According to LAK on r2SCAN geometries, a Ga atom (neighbours O at 1.87, 1.90, 1.92, 1.93 and 1.98 Å; nearest metal Ga at 2.70 Å; 4.94 Å from the defect) at an O vacancy (charge +1; the missing O was bonded to 1 In, 1 Ga and 1 Zn; nearest metals In at 2.3 Å, Zn at 2.6 Å, Zn at 2.8 Å, Ga at 2.9 Å and In at 3.1 Å) in amorphous InGaZnO4 of low density (5.24 g/cm³) (remark: not checked against measurements; a learned potential made the glass; it may ionize in a larger cell; the isotropic part lacks core polarization; this form is never the stable one in HSE06) has an A_iso(⁶⁹Ga) of 84.9 MHz, a smallest-magnitude principal value of the ⁶⁹Ga hyperfine tensor of 82.0 MHz, an intermediate-magnitude principal value of the ⁶⁹Ga hyperfine tensor of 82.2 MHz and a ⁶⁹Ga hyperfine principal value (largest in magnitude) of 90.4 MHz. According to LAK on r2SCAN geometries, a Ga atom (neighbours O at 1.86, 1.86, 1.95 and 1.98 Å; nearest metal Ga at 2.81 Å; 1.9 Å from the defect) at an O vacancy (charge +1; the missing O was bonded to 3 Ga; nearest metals Ga at 1.8 Å, Ga at 1.9 Å, Ga at 2.7 Å, Ga at 3.4 Å and Zn at 3.4 Å) in amorphous Ga-Zn oxide (Ga:Zn = 2:1) (remark: not checked against measurements; a learned potential made the glass; the isotropic part lacks core polarization; this form is never the stable one in HSE06) has an A_iso(⁶⁹Ga) of 1090 MHz, a smallest-magnitude principal value of the ⁶⁹Ga hyperfine tensor of 1051 MHz, an intermediate-magnitude principal value of the ⁶⁹Ga hyperfine tensor of 1054 MHz and a ⁶⁹Ga hyperfine principal value (largest in magnitude) of 1166 MHz. At the HSE06 on r2SCAN geometries level, a Ga atom (neighbours O at 1.86, 1.90 and 1.92 Å; H at 1.58 Å; nearest metal Ga at 3.02 Å; 1.58 Å from the defect) at an O vacancy holding one H (charge 0; as H on metal; the missing O was bonded to 3 Ga; nearest metals Ga at 1.9 Å, Ga at 2.0 Å, Ga at 2.4 Å, Ga at 3.4 Å and Ga at 3.6 Å) in am-Ga2O3 (remark: not checked against measurements; a learned potential made the glass; it may ionize in a larger cell; this method's Ga and In couplings were 30 to 70% too small in two measured radicals; the isotropic part lacks core polarization; this form is never the stable one in HSE06) shows an A_iso(⁶⁹Ga) of 1187 MHz, a smallest-magnitude principal value of the ⁶⁹Ga hyperfine tensor of 1167 MHz, an intermediate-magnitude principal value of the ⁶⁹Ga hyperfine tensor of 1168 MHz and a ⁶⁹Ga hyperfine principal value (largest in magnitude) of 1227 MHz. According to LAK on r2SCAN geometries, a Ga atom (neighbours O at 1.82, 1.84, 1.87 and 1.88 Å; nearest metal Ga at 3.08 Å; 4.63 Å from the defect) at an O vacancy (charge +1; the missing O was bonded to 3 Ga; nearest metals Ga at 1.8 Å, Ga at 2.1 Å, Ga at 2.6 Å, Ga at 3.1 Å and Ga at 3.1 Å) in amorphous ternary oxide containing gallium and zinc in a mole ratio of 5 to 1 (remark: not checked against measurements; a learned potential made the glass; the isotropic part lacks core polarization; this form is never the stable one in HSE06) has an A_iso(⁶⁹Ga) of 80.5 MHz, a smallest-magnitude principal value of the ⁶⁹Ga hyperfine tensor of 78.0 MHz, an intermediate-magnitude principal value of the ⁶⁹Ga hyperfine tensor of 78.1 MHz and a ⁶⁹Ga hyperfine principal value (largest in magnitude) of 85.4 MHz.